{"compound": "Nb2 Pt1 S5", "space_group": "C2/m", "method": "DFT (r2SCAN)", "sunlight absorbed by an opaque piece [%]": 63, "daylight through a 10 nm film [%]": 45, "width of hyperbolic range [eV]": 0.00, "mean interband ε2 from 800 to 2500 nm": 16}